{"compound": "MgCdSTe", "space_group": "P3m1", "system": "(11-20) facet, 8.6 Å film", "method": "PBEsol+D3(BJ)", "remark": "doubtful: it includes the strain energy of another functional's geometry", "surface energy σ [J m⁻²]": 0.53}
{"compound": "NbMoWReS8", "space_group": "Pmm2", "method": "rev-vdW-DF2", "E_f [eV atom⁻¹]": -0.93}
{"compound": "2H-AgCoO2", "space_group": "P63/mmc", "system": "(11-20) surface, 5.8 Å film", "method": "GGA-PBE", "electron affinity [eV]": 4.45}
{"compound": "MgZn4S5 (magnesium zinc sulfide)", "space_group": "R3m", "system": "(11-20) facet, 3.8 Å film", "method": "DFT-LDA", "IP [eV]": 6.22}
{"compound": "ferrite (iron)", "system": "(001) facet, 11.3 Å film", "experiment": "Fe (Im-3m): mean surface energy = 1.95 J/m²", "method": "EAM (force field)", "surface energy σ [J m⁻²]": 1.79}
{"compound": "Ti-Al compound TiAl2", "space_group": "Cmmm", "system": "(100) facet, 5.9 Å film", "method": "r²SCAN+D3(BJ)-ATM", "surface energy σ [J m⁻²]": 2.08}
{"compound": "HfSn2Te4SSe", "system": "two-dimensional (2D) nanosheet", "method": "GGA-PBE", "remark": "doubtful: it includes the strain energy of another functional's geometry", "mixing energy relative to isostructural HfSn2S5Se and HfSn2Te5Se sheets [meV atom⁻¹]": -24.03}
{"compound": "AgCu3O2 (silver copper oxide)", "space_group": "R-3m", "method": "optB88-vdW", "computed widest gap in the density of states around EF [eV]": 0.735, "computed occupied-unoccupied gap [eV]": 0.735}
{"compound": "Ga2Al3P3As2", "space_group": "Imm2", "system": "neutral Ga antisite on the As site (Ga_As), 30-atom cell", "method": "GGA-PBEsol", "remark": "doubtful: the moment doesn't fit the electron count, so bands are partly filled on this k-mesh", "total spin magnetic moment of the cell [μB]": 1.293, "largest on-site spin moment [μB]": 0.158}
{"compound": "Li2AuP (lithium gold phosphide)", "space_group": "P-3m1", "system": "neutral Au vacancy (V_Au), under +1.2% of biaxial strain in the (0001) plane (on the ordered crystal's own axes), 72-atom cell, from the pure elements", "method": "PET-OMat-S (machine-learned potential)", "formation energy [eV]": 0.65}
{"compound": "WSSe", "space_group": "P-3m1", "system": "two-dimensional (2D) nanosheet, 3 layers", "method": "r²SCAN+D3(BJ)", "electron effective mass [m0]": 0.58}
{"compound": "Cs4I3Br", "space_group": "Im-3m", "system": "neutral I antisite on the Br site (I_Br), 32-atom cell, from the pure elements", "method": "MACE-MPA-0+D3(BJ) (machine-learned potential)", "formation energy [eV]": 0.31}